{"formula": "bare Ag(111)", "case": "ordered monolayer of the thiol C12H26S (R-SH → RS* + ½ H2, R = dodecyl), 4.63 molecules per nm², 1 per cell", "xc": "optB88-vdW on rev-vdW-DF2 geometries", "remark": "not checked against measurements; noisy by about 0.05 eV", "bare-substrate work function [eV]": 4.80}
{"formula": "bare Co(0001)", "case": "ordered monolayer of the thiol C11H24OS (R-SH → RS* + ½ H2, R = 11-hydroxyundecyl), 4.76 molecules per nm², 1 per cell", "xc": "optB88-vdW on rev-vdW-DF2 geometries", "remark": "not checked against measurements; noisy by about 0.05 eV", "bare-substrate work function [eV]": 5.24}
{"formula": "bare Cu(111)", "case": "ordered monolayer of the thiol C12H26S (R-SH → RS* + ½ H2, R = dodecyl), 5.21 molecules per nm², 2 per cell", "xc": "optB88-vdW on rev-vdW-DF2 geometries", "remark": "not checked against measurements; noisy by about 0.05 eV", "bare-substrate work function [eV]": 5.09}
{"formula": "Ru(0001) (clean surface)", "case": "ordered monolayer of the amine C6H7N (R-NH2 → RNH2*, R = phenyl), areal density 4.54 nm⁻², 2-molecule supercell", "xc": "optB88-vdW on rev-vdW-DF2 geometries", "remark": "not checked against measurements; noisy by about 0.05 eV", "bare-substrate work function [eV]": 5.32}
{"formula": "W(110) (clean surface)", "case": "ordered monolayer of the phosphonic acid C6H7O3P (R-PO(OH)2 → RPO3* + H2, R = phenyl), areal density 4.72 nm⁻², 2-molecule supercell", "xc": "optB88-vdW on rev-vdW-DF2 geometries", "remark": "not checked against measurements; noisy by about 0.05 eV", "bare-substrate work function [eV]": 5.06}
{"formula": "Mo(110) (clean surface)", "case": "ordered monolayer of the thiol C12H26S (R-SH → RS* + ½ H2, R = dodecyl), areal density 3.58 nm⁻², 1-molecule supercell", "xc": "optB88-vdW on rev-vdW-DF2 geometries", "remark": "not checked against measurements; noisy by about 0.05 eV", "bare-substrate work function [eV]": 4.85}
{"formula": "Au(111) (clean surface)", "case": "ordered monolayer of the thiol C12H26S (R-SH → RS* + ½ H2, R = dodecyl), areal density 3.92 nm⁻², 2-molecule supercell", "xc": "r2SCAN+rVV10 on rev-vdW-DF2 geometries", "remark": "not checked against measurements; without the herringbone reconstruction", "bare-substrate work function [eV]": 5.30}
{"formula": "Ir(111) (clean surface)", "case": "ordered monolayer of the carboxylic acid C19H38O2 (R-COOH → RCOO* + ½ H2, R = octadecyl), areal density 5.24 nm⁻², 1-molecule supercell", "xc": "r2SCAN+rVV10 on rev-vdW-DF2 geometries", "remark": "not checked against measurements", "bare-substrate work function [eV]": 5.64}